amorphous TiSi2O6, reaction Ti-O + NH3 → Ti-NH2 + H-O of one molecule with one Ti-O bond, at one 2.18 Å bond picked for a low product, with the attacked Ti bonded to 6 O, and the leaving O to 3 Ti at angles of 92° and 98° to the bond by transition-state theory on r2SCAN+rVV10 (remark: not checked against measurements; a learned potential made the glass; other bonds change too; may be several orders of magnitude too high; the search is unsure in glasses with a metal; no tunnelling or back reaction) -> log10 of the number of reactions per bond per second at 25 °C when equilibrated with the gas at 1 bar -4.5
amorphous phase of Zn2SiO4, reaction Si-O + H2 → Si-H + H-O of one molecule with one Si-O bond, for cleavage of an individual 1.6 Å Si–O bond chosen for a low-lying transition state, target Si bearing 4 O, departing O shared by 1 Si and 1 Zn, bridging angle 109° by transition-state theory on r2SCAN+rVV10 (remark: not checked against measurements; a learned potential made the glass; may be several orders of magnitude too high; the search is unsure in glasses with a metal; reducing the cations instead may be far more favourable; the highest of 2 saddles; rough, as the saddle's unstable mode wasn't resolved; a higher saddle may lie on the way; no tunnelling or back reaction) -> log10 of the number of reactions per bond per second at 25 °C when equilibrated with the gas at 1 bar -15.0
amorphous phase of ZnSnO3, reaction Sn-O + NH3 → Sn-NH2 + H-O of one molecule with one Sn-O bond, for a representative 2.04 Å bond between the Sn under attack (bound to 6 O) and the leaving-group O (bound to 2 Sn and 1 Zn, at 127° and 128° to the bond) by transition-state theory on r2SCAN+rVV10 (remark: not checked against measurements; a learned potential made the glass; other bonds change too; the search is unsure in glasses with a metal; rough, as the saddle's unstable mode wasn't resolved; includes a lasting rearrangement of the glass; a higher saddle may lie on the way; no tunnelling or back reaction) -> log10 of the number of reactions per bond per second at 400 °C when equilibrated with the gas at 1 bar -13.7, log10 of the number of reactions per bond per second at 900 °C when equilibrated with the gas at 1 bar -5.9